rev-vdW-DF2 gives the band of the umbrella of CH3 bonded to C (2 modes per cell) at the reacting site before the step ZnEt* → Zn* + Et* (earlier: ZnEt2 dissociates at its bond to Et) on pristine Ru(0001) slab (cell covering 1.0 square nanometres) (remark: such values missed their lab check in r2SCAN+rVV10) an intensity-weighted band centre (harmonic) of 1357 cm-1. RPBE//rev-vdW-DF2 predicts that the reaction MoI* → Mo* + I* on Mo/Si-terminated tetragonal MoSi2(110) (remark: this method puts whole depositions too far uphill) has a ΔE_rxn (species adsorbed separately) of 0.57 eV. DFT-HSE06 gives a divacancy (V2) (Vac_C–Vac_C) in diamond (carbon) (charge -1, spin 1/2, about Cs symmetry, nucleus: C with 4 C at 1.54 to 1.55 Å, 2.46 Å from the atom with the most spin, mean of 2 alike) (remark: may be spin-contaminated) a smallest-magnitude principal value of the ¹³C hyperfine tensor of 23.0 MHz, an A(¹³C) principal value (second largest in magnitude) of 23.4 MHz, a largest-magnitude principal component of the carbon-13 HFC tensor of 33.4 MHz and a core contribution to A_iso(¹³C) of -3.08 MHz. r2SCAN+rVV10 on rescaled rev-vdW-DF2 geometries gives the atomic P adsorbate on the Al-terminated NiAl (100) facet (most favorable site, 1.5 P atoms nm⁻²) (remark: the same calculation in rev-vdW-DF2 missed its lab check on pure metals; the clean slab may be magnetic) a P chemisorption energy (gas ref. PH3 − 3/2 H2, exothermic negative) of -2.08 eV.